At the transition-state theory on optB88-vdW//r2SCAN+rVV10 level, the reaction Ru(tmm)(CO)3 → Ru(tmm)(CO)2* + CO (Ru(tmm)(CO)3 = tricarbonyl(trimethylenemethane)ruthenium) at a full inhibitor layer of acetylacetone (enol) (bound by Hacac + OH* → C5H7O2* + H2O; 3.1 per nm²) on amorphous Ta2O5 with 4.7 OH per nm² (1.27 nm² cell, gas at 10 Pa) (remark: not checked against measurements; an unconfirmed saddle; one patch of a glass that a learned potential made; the slab has a lower form; with estimated vibrations) shows a Arrhenius activation energy of the reaction from the adsorbed state (250 °C) of 1.89 eV, a log10 of the rate constant of the reaction from the adsorbed state in s⁻¹ (250 °C) of -5.4, a log10 of the reverse rate constant in s⁻¹ (250 °C) of 8.7 and a log10 of the reaction probability per collision (250 °C) of -15.5.